First-principles data

## Ni substituting for Co at the Σ5 (310)[001] symmetric tilt grain boundary of fluorite CoSi2, 1.12 solute atoms per nm²
r2SCAN results
remark: not checked against measurements; a lower structure may exist
segregation energy relative to the equivalent site in bulk CoSi2 (negative if bound), most stable site: -0.13 eV